Calculated properties

Formula, Method, Remark, Result
Pb on B's site in free-standing monolayer h-BN, hybrid DFT (HSE06), a charge is only barely stable, preferred charge state when the Fermi level lies at the middle of the band gap -1 e; most positive thermodynamically stable charge 1 e; most negative stable charge state -1 e
Ga_Ge point defect in unsupported puckered 2D GeS, hybrid DFT (HSE06), -, preferred charge state when the Fermi level lies at the middle of the band gap 0.00 e; most positive thermodynamically stable charge 1 e; most negative stable charge state -1 e
F adatom defect in free-standing monolayer InSe, hybrid DFT (HSE06), -, preferred charge state when the Fermi level lies at the middle of the band gap 1 e; most positive thermodynamically stable charge 1 e; most negative stable charge state -1 e
Te monovacancy in a freestanding 2H-phase MoTe2 monolayer, r²SCAN+rVV10, -, preferred charge state when the Fermi level lies at the middle of the band gap 0.00 e
vacancy of Se beside a vacancy of Se in free-standing monolayer PdSe2 (pentagonal), dielectric-dependent range-separated hybrid r²SCAN, -, preferred charge state when the Fermi level lies at the middle of the band gap 0.00 e; most positive thermodynamically stable charge 1 e; most negative stable charge state -1 e
NH group replacing one Se atom in a suspended 1T-PtSe2 monolayer, dielectric-dependent range-separated hybrid r²SCAN, -, preferred charge state when the Fermi level lies at the middle of the band gap 0.00 e; only stable defect charge 0.00 e
N2-for-Se substitution in a suspended 2H-WSe2 monolayer, dielectric-dependent range-separated hybrid r²SCAN, -, preferred charge state when the Fermi level lies at the middle of the band gap 0.00 e; most positive thermodynamically stable charge 1 e; most negative stable charge state -1 e
phosphorus atom replacing tin in a free-standing 1T-SnS2 monolayer, dielectric-dependent range-separated hybrid r²SCAN, -, preferred charge state when the Fermi level lies at the middle of the band gap 1 e; most positive thermodynamically stable charge 1 e; most negative stable charge state -1 e